Calculated properties

Au1 C2 Si1 Ti4 in P6̄m2 by DFT (LDA) => density of states within about 0.2 eV of the Fermi level 0.590 states/eV per atom
Hf1 N1 Sc2 in Immm, (001) in-plane biaxial strain of +2.4% by r2SCAN+SOC => density of states within about 0.2 eV of the Fermi level 0.725 states/eV per atom, mean Fermi velocity 2.714 10⁵ m/s
La2 Mg1 Sr1 in Pmm2 by DFT-HSE06 => density of states within about 0.2 eV of the Fermi level 1.069 states/eV per atom, mean Fermi velocity 3.089 10⁵ m/s, shear modulus (Hill average) 9.99 GPa, Young's modulus (Hill average) 25.61 GPa, Poisson's ratio (Hill average) 0.282, longitudinal speed of sound in a polycrystal 2.783 km/s
Be2 P3 Pb2 Sb1 in C2, fixed Be₂Sn₂P₃Sb cell by DFT-HSE06 => density of states within about 0.2 eV of the Fermi level 0.013 states/eV per atom